First-principles data

Compound; Symmetry; System; Functional; Remark; Ionisation potential at the HSE06 level [eV]; E_vac − E_C (HSE06) [eV]
CaP; P-62m; (11-20) surface; HSE06, as a correction to r2SCAN+rVV10; from the mean of two faces 0.5 eV apart; 1.87; 0.85